Calculated properties

melt-quenched amorphous InGaZnO$_4$ (quench rate 270 K/ps), O atom (bonded to 1 In, 1 Ga and 1 Zn; 2.67 Å from the defect) at an O vacancy holding one H (charge -1; as H on metal; the missing O was bonded to 2 In and 2 Zn; nearest metals Zn at 1.7 Å, Zn at 1.9 Å, In at 2.7 Å, In at 2.7 Å and Ga at 3.2 Å) | DFT (r2SCAN) (remark: not checked against measurements; a learned potential made the glass; metals trap two of the electrons, and in HSE06 such forms are almost never as stable as charge +1; includes a lasting rearrangement of the glass; without the cell's charged background, about 0.2 eV higher per unit of positive charge; with the core hole its sign may differ) | O 1s BE shift (initial state only) vs. mean O BE of the defect-free film: -0.10 eV | initial-state O 1s core-level binding energy shift relative to the same atom in the defect-free structure: 0.41 eV